{"compound": "hexagonal SrFeSn₂O₆ (strontium iron tin oxide)", "space_group": "P6₃22", "method": "a learned potential, on a structure that the potential relaxed and DFT didn't", "mean atomic volume of the structure optimised with a machine-learned potential and not with DFT [Å³/atom]": 15.26, "ΔE_f with both energy and relaxation from an ML potential instead of DFT [eV atom⁻¹]": -2.057, "ML-potential decomposition energy (negative if stable, structure relaxed by the potential and not by DFT) [meV per atom]": 145}
{"compound": "triclinic LiFeS₂ (lithium iron sulfide)", "space_group": "P1", "method": "r²SCAN", "remark": "the magnetic order is undecided", "net magnetization [μB/atom]": 0.25}
{"compound": "Y2MgNi3Sb3", "space_group": "Imm2", "system": "no spin", "method": "r²SCAN", "theoretical band gap E_g [eV]": 0.00}
{"compound": "mcbirneyite (copper(II) orthovanadate)", "observed": "density 4.5 g/cm³ (mcbirneyite, calculated from X-ray cell)", "method": "r2SCAN+U", "crystallographic density D_x [g/cm3]": 4.50}
{"compound": "tetragonal TaIr₇ intermetallic", "space_group": "P4/mmm", "method": "r²SCAN", "crystallographic density D_x [g/cm3]": 21.78, "cohesive energy (E_coh) [eV atom⁻¹]": 7.54, "density of states at the Fermi level [per eV per atom]": 0.80}
{"compound": "hexagonal Hf₂N₂Te", "space_group": "P6₃/mmc", "method": "r²SCAN", "E_form [eV atom⁻¹]": -1.63}
{"compound": "monoclinic AgHg₂O₂F", "space_group": "C2/m", "method": "r2SCAN+rVV10", "cell volume per atom [Å³/atom]": 17.0}
{"compound": "monoclinic MnCoSi₂ (manganese cobalt silicide)", "space_group": "P2₁", "method": "r²SCAN", "E_form [eV atom⁻¹]": -0.36}
{"compound": "perovskite gadolinium manganite", "method": "r2SCAN+U+rVV10", "highest magnetic moment on any atom [μB]": 6.85, "magnetisation μ_0M [T]": 0.61, "magnetic energy difference ΔE = E_other − E_FM (lowest-energy other order) [meV per magnetic atom]": -12}
{"compound": "rhombohedral Mn₃Cl₂ (manganese chloride)", "space_group": "R-3m", "method": "r2SCAN+rVV10", "net magnetization [μB/atom]": 1.00}
{"compound": "monoclinic KMnAlO₄ (potassium manganese aluminum oxide)", "space_group": "P2/m", "method": "r2SCAN+U", "crystallographic density D_x [g/cm3]": 3.49}
{"compound": "monoclinic Co(HF₂)₃", "space_group": "C2/m", "method": "r2SCAN+U", "E_form [eV atom⁻¹]": -1.79}
{"compound": "monoclinic Pb₂Ru₂O₇ (lead ruthenium oxide)", "space_group": "P2/c", "method": "r²SCAN", "crystallographic density D_x [g/cm3]": 6.53, "signed distance to the hull of all other phases (positive above) [meV per atom]": 114, "cohesive energy (E_coh) [eV atom⁻¹]": 4.56}
{"compound": "orthorhombic Pb₄Fe₃O₈ (lead iron oxide)", "space_group": "Amm2", "method": "r2SCAN+U", "theoretical smallest valence-to-conduction band separation at the same k-point [eV]": 1.27}
{"compound": "orthorhombic MgIrAl intermetallic", "space_group": "Fdd2", "method": "r²SCAN", "E_form [eV atom⁻¹]": -0.58}
{"compound": "CaSeO4", "space_group": "I41/a", "observed": "density 3.93 g/cm³ (tetragonal)", "method": "GGA-PBE", "crystallographic density D_x [g/cm3]": 3.92, "signed distance to the hull of all other phases (positive above) [meV per atom]": 20, "cohesive energy (E_coh) [eV atom⁻¹]": 4.46}